First-principles data

Q: What does GGA-PBE give for La$_2$PN [P4/mmm, No. 123]?
A: The C$_{44}$ is 46.19 GPa.

Q: What does MACE-MPA-0 (machine-learned potential) give for BaPbZr2O6 [Cm]?
A: The energy relative to the Amm2 phase is 0.00 meV atom⁻¹.

Task: estimate the GGA-PBEsol result for Fe$_2$Co$_2$PdNi$_3$ [Pmm2, No. 25] ((001) in-plane biaxial strain of +2%).
Answer: d$_{max}$ from Pd to its first coordination shell 2.571 Å and lattice strain perpendicular to the (001) planes -2.374 %

Q: What does PET-OMAD-S (machine-learned potential) give for WN [P6$_3$mc, No. 186] ((0001) in-plane biaxial strain of +3%)?
A: The elastic strain energy is 19.05 meV atom⁻¹ and the half-trace of the in-plane stress tensor (compression negative) is 8.194 GPa.